Calculated properties

Task: estimate the rev-vdW-DF2 result for a freestanding sheet of MoVTe4 (molybdenum vanadium telluride) (#51) (layer count 2).
Answer: electron work function 5.2 eV

Task: estimate the r2SCAN+SOC result for a freestanding sheet of HfTaSe4 (hafnium tantalum selenide) (#12) (layer count 4).
Answer: electron work function 4.9 eV

Task: estimate the vdW-DF2 result for the (110) surface of rock-salt TiC (Fm-3m) (12.3 Å film).
Answer: electron work function 4.0 eV
When it is measured, the work function is 3.7 eV ((110) face).

Q: What does WC give for the (110) face of indium monobismuthide (#216) (14.5 Å thin film)?
A: The electron work function is 4.0 eV.